[r2SCAN on r2SCAN+rVV10 geometries] clean monoclinic HfO2(-111) surface, F atom (in F3S; bonded to S, and to Hf of the surface; F-S 1.82 Å, F-surface Hf 2.25 Å) of reacted SF4 (split into F3S (on Hf and O) and F (on Hf)), θ = 0.76 nm⁻² (remark: other products may be lower): Bader effective charge of fluorine in the ground state = -0.63 e, net Bader charge of the core-ionized fluorine atom, core-hole charge included = 0.02 e, ΔN_Bader of the adsorbate (core-hole state minus ground state, overestimates charge transfer) = 0.27
[r2SCAN on r2SCAN+rVV10 geometries] fluorinated ZnO(10-10) (wurtzite) with F at 11.9 per nm², surface F atom (bonded to 3 Zn; 1.2 Å below the adsorbate-free surface's top heavy atom; one of 2 alike) beside reacted HBr (split into Br (on Zn) and H (on O)), θ = 0.75 nm⁻² (remark: the surface is metastable, as it has a lower form; other products may be lower): Bader effective charge of fluorine in the ground state = -0.76 e, net Bader charge of the core-ionized fluorine atom, core-hole charge included = -0.05 e, spread of the F 1s initial-state shifts across like atoms (highest minus lowest) = 0.32 eV